When SrSnC in P4/nmm is calculated with r2SCAN meta-GGA, the formation energy is 0.25 eV/atom. We ran optB86b-vdW on the lanthanum zinc silicide LaZnSi in P63/mmc, no. 194 and found that its formation energy is -0.67 eV/atom. When RbScC2S6 in R-3 is calculated with r2SCAN meta-GGA, the formation energy is -0.59 eV/atom. When CaLaRh2 intermetallic in Fm-3m, no. 225 is calculated with r²SCAN+rVV10, the formation energy is -0.51 eV/atom. We ran GGA-PBEsol on SrSnN2 in I-42d and found that its formation energy is -0.47 eV/atom. When MnCo2Pb3 intermetallic in Cmmm, no. 65 is calculated with HSE06 hybrid DFT, the formation energy is 0.04 eV/atom. We ran r2SCAN meta-GGA on ordered Sr2Sb0.5As0.5 in P4/mmm, no. 123 and found that its formation energy is -1.03 eV/atom. We ran HSE06 hybrid DFT on the rubidium copper gold oxide Rb2CuAuO4 in Amm2, no. 38 and found that its formation energy is -0.82 eV/atom. When SrMgAu2Zn2 intermetallic in P-3m1, no. 164 is calculated with OFR2, the formation energy is -0.53 eV/atom. When Ti5Pt3 intermetallic in P-4m2, no. 115 is calculated with GGA-PBEsol, the formation energy is -0.84 eV/atom. When ScGe2GaSeS4 in Cm is calculated with optB86b-vdW (remark: doubtful: it includes the strain energy of another functional's geometry), the formation energy is -0.80 eV/atom. When the lithium calcium lead bromide Li2CaPbBr6 in R3, no. 146 is calculated with PET-OMAD-S (machine-learned potential), the formation energy is -1.61 eV/atom. We ran GGA-PBEsol on Bi1 S3 Se1 Tl2 Y1 in Pm, no. 6 and found that its formation energy is -0.95 eV/atom. We ran GGA-PBEsol on YScZr intermetallic in I4mm, no. 107 and found that its formation energy is 0.07 eV/atom. We ran HSE06 hybrid DFT on Hf2TaSi6 in C222 (remark: doubtful: it includes the strain energy of another functional's geometry) and found that its formation energy is -0.52 eV/atom. When AuInAg2 in P4mm is calculated with MACE-MPA-0 (machine-learned potential), the formation energy is -0.08 eV/atom.